DFT results

Within PBEsol+D3, K$_{4}$SnP$_{2}$ in R-3m, No. 166 is found to have a D(E) averaged from about 0.2 eV below to about 0.2 eV above E$_{F}$ of 0.835 states/eV per atom.
Within WC, ordered CdS$_{0.5}$Se$_{0.5}$ in P4/mmm, No. 123 (+2% (001) biaxial strain, out-of-plane dimension fixed) (remark: doubtful) is found to have a D(E) averaged from about 0.2 eV below to about 0.2 eV above E$_{F}$ of 0.122 states/eV per atom.